monoclinic HfPtS2Se2 in Pm, +4.5% shear, axes [010] and [100]
functional: PBE+D3(BJ)
remark: without LO-TO splitting
highest phonon wavenumber at q = 0 (without LO–TO splitting): 328 cm-1

trigonal ZrNbWC3 in P3m1
functional: MACE-MPA-0 (machine-learned potential)
K0: 334 GPa